Simulation summary

zinc blende Al₀.₆₇Sc₀.₃₃N doped with 4.17% In on the cation sites, zero pressure, one Al₃₀Sc₁₆In₂N₄₈ SQS by r2SCAN+rVV10 (remark: not checked against measurements) → lattice constant a 4.555 Å
tausonite (SrTiO₃), F interstitial by r2SCAN with HSE06 band edges (remark: a lower state may be missing) → highest stable charge 1 e, lowest stable charge -1 e
O vacancy near the amorphous Al₂O₃/amorphous In₃GaZn₂O₈ interface, 3.9 Å from interface 1 in a-In₃GaZn₂O₈, coordinated by 1 Ga, 2 In and 1 Zn by TASK (remark: one site in one model; shallow levels aren't counted; the defect moves or rebonds away from this site; a lower structure may be missing) → stable charge across the gap of amorphous In3GaZn2O8 2 e
Me-amd adsorbed on Si-terminated IrSi(011) (axes b < a < c), Me-amd: N,N'-dimethylacetamidinate by r2SCAN+rVV10//rev-vdW-DF2 (remark: the same calculation in rev-vdW-DF2 missed its lab check) → formation energy (against CH4(g), NH3(g) and H2(g)) 2.74 eV
isolated neutral Cl–Se diatomic system, b = 0 trajectory on the lowest electronic state found, as a function of relative translational energy by scalar-relativistic CCSD(T) (remark: not checked against measurements) → distance of closest approach (at 1000 eV) 0.522 Å
reaction Mo(CH3NCH2)(N(CH3)2)3* → Mo(N(CH3)2)3* + CH3NCH2* on Si-terminated hexagonal MoSi2(10-11) by RPBE//rev-vdW-DF2 (remark: this method puts whole depositions too far uphill) → reaction energy (each species adsorbed separately) -1.17 eV
the gas-phase dissociative ionization e⁻ + SbFBr → SbBr⁺ + F + 2 e⁻ by PBE0-D3(BJ)//ωB97X-D3(BJ) (remark: not checked against measurements) → thermochemical threshold energy at 0 K 12.46 eV
Al adatom on the Al-terminated D0_22 Al₃Nb(110) surface, lowest-energy termination, no surface reconstruction by r²SCAN (remark: not checked against measurements) → Vineyard attempt frequency (along [-110]) 25 THz, magnitude of the saddle's imaginary frequency (along [-110]) 3.1 THz
the gas-phase abstraction Pt(CH3)2(cod) + H → Pt(cyclo[CH2CH2CHCHCH2CHCHCH])(CH3)2 + H2, cod: 1,5-cyclooctadiene by ωB97M-V//ωB97X-D3(BJ) (remark: this method missed its lab check on activation energies) → activation enthalpy at 298 K (from separated reactants, doublet path) 18.2 kJ/mol
epitaxial Os film lattice-matched in plane to the bare MgO(100) substrate, film thickness 1 ML by r2SCAN+rVV10 → work function 4.75 eV, shortest distance from the first layer to substrate O 2.08 Å, Bader charge per atom of the first layer -0.20 e, magnitude of the top layer's Hirshfeld spin moment per atom 1.28 μB, top layer's d-band centre relative to the Fermi level -1.25 eV
OH-terminated α-quartz SiO₂(0001) (9.7 geminal OH per nm²) after uptake of 2.8 HF per nm², A = 1.44 nm² per surface cell by HSE06//r2SCAN+rVV10 → highest occupied level of the slab (relative to vacuum) -8.63 eV, lowest unoccupied level of the slab (relative to vacuum) -1.58 eV
Al₀.₇₅Sc₀.₂₅N (wurtzite), Ga content 8.33% of cation sites, (0001) film, εxx = εyy = -3%, single SQS cell (Al₃₂Sc₁₂Ga₄N₄₈) by r2SCAN+rVV10 (remark: not checked against measurements) → longitudinal sound speed along c at open circuit 9.73 km/s
hydrogen-terminated silicon (100)-(2×1) with one hydrogen atom at each end of every dimer, band of the symmetric C-H stretch of CH3 bonded to N (3 modes per cell) at the reacting site after the step Si-H* + Hf(NEtMe)4 → Si-Hf(NEtMe)3* + HNEtMe, A_cell = 1.2 nm² by r2SCAN+rVV10 (remark: not checked against measurements; this method's intensities are noisy on Si and Ge, and weak ones by twofold or more; the product may have lower forms) → infrared intensity (per cell, field normal to the surface) 16 km/mol
Al-substituting Mn at the [001] symmetric tilt Σ5 (310) grain boundary in CsCl-type IrAl, Γ = 1/0.85 atoms/nm² by r²SCAN (remark: not checked against measurements) → segregation energy from a substitutional site in bulk IrAl (negative if bound) (most stable site) -0.06 eV
the gas-phase dissociative ionization e⁻ + Si(allyl)Cl3 → SiCl3⁺ + allyl + 2 e⁻ by B2GP-PLYP-D3(BJ)//ωB97X-D3(BJ) (remark: not checked against measurements) → thermochemical threshold energy at 0 K 11.12 eV
gaseous Zn(NCO)2, name: bis(isocyanato)zinc by r2SCAN-D4//ωB97X-D3(BJ) (remark: not checked against measurements) → vertical ionization energy 10.07 eV, adiabatic ionization energy 10.12 eV, vertical electron affinity 0.32 eV, adiabatic electron affinity 1.37 eV, anion vertical detachment energy 2.75 eV
N on O's site with added H near the interface of amorphous Al2O3 on bixbyite In2O3(001), 7.2 Å into the bixbyite In2O3 from interface 1 by HISS (remark: one site in one model; shallow levels aren't counted; the passivant doesn't stay bonded at the defect) → stable charge with the Fermi level at the VBM of bixbyite In2O3 4 e, stable charge with the Fermi level at the CBM of bixbyite In2O3 0.00 e
amorphous mixed oxide of indium, gallium and zinc in the atomic proportions 4:1:1, In atom (neighbours O at 2.07, 2.12, 2.13, 2.13 and 2.32 Å; nearest metal Zn at 3.10 Å; 4.06 Å from the defect) at an O vacancy (charge +1; the missing O was bonded to 2 In and 1 Ga; nearest metals In at 1.9 Å, In at 2.0 Å, Ga at 2.8 Å, In at 3.2 Å and In at 4.0 Å) by r²SCAN (remark: not checked against measurements; a learned potential made the glass; it may ionize in a larger cell; this method's Ga and In couplings were 30 to 70% too small in two measured radicals; the isotropic part lacks core polarization; this form is never the stable one in HSE06) → isotropic ¹¹⁵In hyperfine coupling 121 MHz, principal ¹¹⁵In hyperfine value (smallest in size) 118 MHz, principal ¹¹⁵In hyperfine value (middle in size) 119 MHz, principal ¹¹⁵In hyperfine value (largest in size) 126 MHz
amorphous oxide of Ga and Zn in the atomic ratio 1:5, Zn atom (neighbours O at 2.01, 2.06 and 2.11 Å; nearest metal Zn at 2.92 Å; 2.1 Å from the defect) with the most spin in its sphere at an O vacancy (charge +1; the missing O was bonded to 4 Zn; nearest metals Zn at 1.8 Å, Zn at 2.1 Å, Zn at 2.3 Å, Zn at 2.5 Å and Zn at 3.4 Å) by HSE06 on r2SCAN geometries (remark: a learned potential made the glass; this form is never the stable one in HSE06) → net s spin on the atom (in its PAW sphere) 0.072 electrons, net p spin on the atom (in its PAW sphere) 0.041 electrons, net d spin on the atom (in its PAW sphere) 0.007 electrons
elementary step SiH₃F* → SiH₂F* + H* over the silicon-terminated (021) facet of C49-phase TiSi₂ (axis convention a < c < b) by r2SCAN+rVV10//rev-vdW-DF2 (remark: the same calculation in rev-vdW-DF2 missed its lab check) → activation barrier from the adsorbed reactant 0.15 eV, energy of the transition state relative to the gas-phase reactant -0.23 eV
a parallel bilayer of BN in Ab Bc stacking, sites lettered from the bottom, anions in capitals, in an applied vertical field D/ε0, positive upward, atoms held fixed by r2SCAN+rVV10 (remark: not checked against measurements) → calculated band gap at -0.4 V/nm 5.073 eV, calculated band gap at 0 V/nm 5.104 eV, calculated band gap at 0.4 V/nm 5.134 eV
unsupported 5-cation-layer (111) slab cleaved from ferroelectric o-HfO₂ (Pca21), polar along c, added Cl⁻/H⁺ ion pairs at 1 per 45 Å² cell, anion on the positive face and cation on the negative by r2SCAN+rVV10 (remark: not checked against measurements) → spacing between cation layers 1 and 2 (counted from the polarization's positive face) 2.940 Å, spacing between cation layers 2 and 3 (counted from the polarization's positive face) 2.934 Å, spacing between cation layers 3 and 4 (counted from the polarization's positive face) 2.942 Å, spacing between cation layers 4 and 5 (counted from the polarization's positive face) 2.927 Å
tetragonal (P42/nmc) Hf0.5Zr0.5O2 with Sr on 6.25% of the cation sites and compensating vacancies on 3.12% of the O sites, clamped to the polar phase's (111) plane at +2% biaxial strain, in its own lowest orientation, one quasi-random Hf15Zr15Sr2O62 cell by r2SCAN+rVV10 (remark: the tetragonal cell is distorted, and is tetragonal only on average) → effective coordination number of Sr 7.3, mean bond length of Sr 2.484 Å, effective coordination number of Hf 6.4, mean bond length of Hf 2.129 Å, effective coordination number of Zr 6.8, mean bond length of Zr 2.164 Å
bare W(110) slab, reaction PhSH → SPh* + H* (by S-H scission; PhSH = benzenethiol), surface cell area 1.13 nm², p = 10 Pa by transition-state theory on r2SCAN+rVV10 (remark: this method missed its lab check on sticking probabilities; an upper limit; no saddle was found) → log10 of the net rate per site in s⁻¹, ignoring competing reactions (150 °C) 4.4, log10 of the net rate per site in s⁻¹, ignoring competing reactions (250 °C) 4.3, log10 of the net rate per site in s⁻¹, ignoring competing reactions (350 °C) 4.3, log10 of the net rate per site in s⁻¹, ignoring competing reactions (450 °C) 4.3
monoclinic (P21/c) Hf0.5Zr0.5O2 with Ca on 3.12% of the cation sites and compensating vacancies on 1.56% of the O sites, clamped to the polar phase's (001) plane at -3% biaxial strain, in its own lowest orientation, one quasi-random Zr16Hf15CaO63 cell by r2SCAN+rVV10 → mean Born effective charge of Ca 2.59 e, mean Born effective charge of Hf 5.17 e, mean Born effective charge of Zr 5.24 e, mean Born effective charge of O -2.60 e
HfO₂:Zr in the polar orthorhombic phase at 75% cation substitution, the dopants filling adjacent (010) cation planes in turn, σ = 0, Zr₂₄Hf₈O₆₄ cell, uniform +P → tetragonal → −P switching by r²SCAN (remark: the same calculation in r2SCAN+rVV10 missed its lab check; real films switch at far lower fields) → intrinsic coercive field from the path's steepest slope (forward) 12.5 MV/cm, intrinsic coercive field from the path's steepest slope (backward) 12.5 MV/cm
amorphous In-Ga-Zn oxide (In:Ga:Zn = 3:2:1), O atom (bonded to 3 In and 1 Zn; 3.81 Å from the defect) at an O vacancy (charge 0; the missing O was bonded to 2 In and 2 Ga; nearest metals In at 2.1 Å, In at 2.1 Å, Ga at 2.1 Å, Ga at 2.4 Å and In at 3.5 Å) by r²SCAN (remark: such values missed their lab check; a learned potential made the glass) → quadrupole coupling C_Q of ¹⁷O 3.81 MHz, field-gradient asymmetry η 0.61
the gas-phase reaction Hf(CH3)2Cp2 + cyclo[NHSiH2NHSiH2] → Hf(NHSiH2NHSiH2(cyclo[CHCHCHCHCH]))(CH3)2Cp, second reactant: a molecular model of a silazane ring of two Si; surface modeled: silicon nitride by PBE0-D3(BJ)//ωB97X-D3(BJ) (remark: not checked against measurements; another of the model's groups binds in the highest saddle, which may lie too low; a structure keeps a stray imaginary mode; part of the path wasn't followed, so the barrier may be higher) → activation enthalpy at 298 K (from separated reactants, singlet path) 73.2 kJ/mol
clean w-ZnO(101̄0), reaction Zn* + Al(C2H5)3(g) → [1 Al in Zn's place, with 1 C2H5 adsorbed]* + Zn(C2H5)2(g) at a top Zn atom (originally bonded to 3 O), A = 1.34 nm² per surface cell by HSE06-D3(BJ)//r2SCAN+rVV10 (remark: not checked against measurements) → reaction energy of the conversion -2.86 eV
the reaction Ir(C2H4)2Cp(g) + 49/2 H2O2(g) → Ir(s) + 9 CO2(g) + 31 H2O(g) by ωB97M-V with measured sublimation enthalpies (remark: this method missed its lab check) → reaction enthalpy at 298 K -81.18 eV
HCl-mediated Ge–O bond scission in the GeO₂ model cluster GeF₃-OGe(OH)₃ in water, reactants plus 3 explicit H2O, preformed etchant complex conc. 1 M, associative mechanism by r2SCAN-D4/SMD//B3LYP-D4 (remark: this method missed its lab check; no saddle was found, so a constrained structure stands in for it) → Gibbs energy of the first transition state relative to the separated reactants (Ge-O forms, 25 °C) 9.7 kJ/mol
O vacancy near the interface of orthorhombic Hf₀.₅Zr₀.₅O₂(100) on amorphous SiO₂, 0.7 Å into the amorphous SiO2 from interface 2, at a site bonded to 1 Hf + 1 Si, Fermi level at the VBM of orthorhombic Hf0.5Zr0.5O2, against O2 molecules by r²SCAN (remark: one site in one model; includes a wider rearrangement of the stack; probably a metastable form; not checked against measurements) → formation energy (charge +2) -2.46 eV